Computed values

compound, system, method, remark, oxygen-17 quadrupolar coupling C_Q [MHz]
a-InGaZnO₄ at a low density of 5.24 g/cm³, "O atom (bonded to 1 In, 1 Ga and 1 Zn; 3.89 Å from the defect) at an O vacancy (charge 0; the missing O was bonded to 2 Ga and 2 Zn; nearest metals Ga at 1.5 Å, Ga at 1.6 Å, Zn at 2.5 Å, Zn at 3.3 Å and Zn at 3.6 Å)", HSE06 on r2SCAN geometries, such values missed their lab check; a learned potential made the glass, 4.34